When the antipolar Pbca phase of Hf<sub>0.5</sub>Zr<sub>0.5</sub>O<sub>2</sub> with 12.5% of the cations replaced by Y, another 6.25% by Ge and 3.12% of the O atoms removed for charge compensation (fully relaxed Hf<sub>13</sub>Zr<sub>13</sub>Y<sub>4</sub>Ge<sub>2</sub>O<sub>62</sub> supercell, one special quasi-random structure) is calculated with r2SCAN meta-GGA (remark: not checked against measurements), the energy relative to the polar o-phase (Pca2_1) is 5.5 meV per formula unit.
When tetragonal (P42/nmc) HfO2 with Al on 3.12% of the cation sites, Sc on 3.12% of the cation sites and compensating vacancies on 1.56% of the O sites (stress-free, one quasi-random Hf30AlScO63 cell) is calculated with r2SCAN meta-GGA (remark: the same calculation in r2SCAN+rVV10 missed its lab check; the tetragonal cell is distorted, and is tetragonal only on average), the energy relative to the polar o-phase (Pca2_1) is 27.3 meV per formula unit.
When tetragonal (P42/nmc) HfO2 with Ce on 12.5% of the cation sites (stress-free, one quasi-random Hf28Ce4O64 cell) is calculated with r2SCAN meta-GGA (remark: the same calculation in r2SCAN+rVV10 missed its lab check; the tetragonal cell is distorted, and is tetragonal only on average), the energy relative to the polar o-phase (Pca2_1) is 42.5 meV per formula unit.
We ran DFT-LDA on HfO<sub>2</sub> in the tetragonal P42/nmc structure with V replacing 6.25% of the cations and N replacing 3.12% of the anions (fully relaxed Hf<sub>30</sub>V<sub>2</sub>O<sub>62</sub>N<sub>2</sub> supercell, one special quasi-random structure) (remark: the same calculation in r2SCAN+rVV10 missed its lab check) and found that its energy relative to the polar o-phase (Pca2_1) is 34.0 meV per formula unit.